Calculated properties

K3VO2S2 [P21/c, no. 14] was studied in r²SCAN, where its hole mass (along b) equals 8.7 m_e, its hole mass (at 15° from the normal to the bc plane) equals 13 m_e and its hole mass (at 15° from c) equals 18 m_e. Within r²SCAN+rVV10, Ba(NH3)2Se2 [P-1, no. 2] is found to have a hole mass (along b) of 0.68 m_e, a hole mass (at 2° from a) of 1.6 m_e and a hole mass (at 2° from the normal to the ab plane) of 18 m_e. Sr3ScAs3 [Cmce, no. 64] was studied in r²SCAN+rVV10, where its hole mass (along c) equals 0.55 m_e, its hole mass (along a) equals 2.6 m_e and its hole mass (along b) equals 5.7 m_e. Within r²SCAN, TlMn(SeO4)2 [C2/m, no. 12] is found to have a hole mass (along b) of 3.5 m_e.